thermal ALD of Ir on Ir(100) from Ir(acac)(CO)2, then CH3OH, doses: 10 Pa for 2 s then 100 Pa for 10 s, with 5 s purges, acac: acetylacetonate by a mean-field microkinetic model on optB88-vdW//rev-vdW-DF2 (worse than guessing on published processes) (remark: this model missed its lab check; the model has no sink for the precursor's carbon, so any that stays limits growth; no growth of Ir, with solid C favoured; that may be false, as this functional puts deposition too far uphill) → net Ir growth per cycle (100 °C) 0.00 atoms/nm², net Ir growth per cycle (200 °C) 0.00 atoms/nm², net Ir growth per cycle (300 °C) 0.00 atoms/nm², net Ir growth per cycle (400 °C) 0.00 atoms/nm²